HISS run on YSO (No. 1), 64% unlike-species pairs, Cm ordering (remark: doubtful: it includes the strain energy of another functional's geometry) finished: energy relative to the Cm order with 82% unlike pairs = 46.35 meV/atom